- orthorhombic Pd₆Fe₂Sb in Fmmm, orthorhombic: DFT (r2SCAN) mean Bader charge (Fe) 0.81 e, mean Bader charge (Pd) -0.37 e, mean Bader charge (Sb) 0.58 e
- monoclinic V₂FeNaO₇ in C2, monoclinic: r2SCAN+U mean Bader charge (Na) 0.90 e, mean Bader charge (Fe) 2.03 e, mean Bader charge (V) 2.31 e, mean Bader charge (O) -1.08 e
- hexagonal Ni₇Lu₃B₂ in P6₃/mmc, hexagonal: DFT (r2SCAN) mean Bader charge (Lu) 1.50 e, mean Bader charge (Ni) -0.54 e, mean Bader charge (B) -0.35 e
- rhombohedral InLaBa₃O₆ in R-3c, rhombohedral: DFT (r2SCAN) mean Bader charge (Ba) 1.54 e, mean Bader charge (La) 2.00 e, mean Bader charge (In) 1.80 e, mean Bader charge (O) -1.40 e
- monoclinic CoFe₃V in P2₁/m, monoclinic: DFT (r2SCAN) mean Bader charge (V) 0.85 e, mean Bader charge (Fe) -0.17 e, mean Bader charge (Co) -0.34 e
- tetragonal AuCo₂FeN in P4/mmm, tetragonal: DFT (r2SCAN) mean Bader charge (Fe) 0.96 e, mean Bader charge (Co) 0.65 e, mean Bader charge (Au) -0.84 e, mean Bader charge (N) -1.42 e
- C3H10CdCl2O2S in Pna21: r2SCAN+rVV10 mean Bader charge (Cd) 1.27 e, mean Bader charge (H) 0.13 e, mean Bader charge (C) 0.02 e, mean Bader charge (O) -1.25 e, mean Bader charge (S) 1.23 e, mean Bader charge (Cl) -0.67 e
- cubic Fe₂Zr₄N in Fd-3m, cubic: DFT (r2SCAN) mean Bader charge (Zr) 1.17 e, mean Bader charge (Fe) -1.37 e, mean Bader charge (N) -1.92 e
- orthorhombic MgCu₂K₃F₉ in Pmmm, orthorhombic: r2SCAN+U mean Bader charge (K) 0.89 e, mean Bader charge (Cu) 1.46 e, mean Bader charge (Mg) 1.79 e, mean Bader charge (F) -0.82 e
- monoclinic Ti₅CaSr₂Ba₂O₁₅ in Pm, monoclinic: DFT (r2SCAN) mean Bader charge (Ba) 1.57 e, mean Bader charge (Sr) 1.63 e, mean Bader charge (Ca) 1.64 e, mean Bader charge (Ti) 2.32 e, mean Bader charge (O) -1.31 e
- tetragonal Sn₂CdCe in P4/mmm, tetragonal: DFT (r2SCAN) mean Bader charge (Ce) 1.27 e, mean Bader charge (Cd) -0.15 e, mean Bader charge (Sn) -0.56 e
- orthorhombic RaSi₂O₂N₂ in Pbcn, orthorhombic: DFT (r2SCAN) mean Bader charge (Ra) 1.65 e, mean Bader charge (Si) 3.22 e, mean Bader charge (O) -1.63 e, mean Bader charge (N) -2.41 e
- tetragonal Cu₂LaNaF₈ in I422, tetragonal: r2SCAN+U mean Bader charge (Na) 0.92 e, mean Bader charge (La) 2.39 e, mean Bader charge (Cu) 1.41 e, mean Bader charge (F) -0.77 e
- monoclinic IrScY in C2/m, monoclinic: DFT (r2SCAN) mean Bader charge (Y) 1.56 e, mean Bader charge (Sc) 1.42 e, mean Bader charge (Ir) -2.97 e
- monoclinic NpSbBr₆ in C2, monoclinic: r2SCAN+rVV10 mean Bader charge (Np) 1.96 e, mean Bader charge (Sb) 1.42 e, mean Bader charge (Br) -0.56 e
- hexagonal Pt₂LuB in P6₂22, hexagonal: DFT (r2SCAN) mean Bader charge (Lu) 1.83 e, mean Bader charge (Pt) -1.09 e, mean Bader charge (B) 0.34 e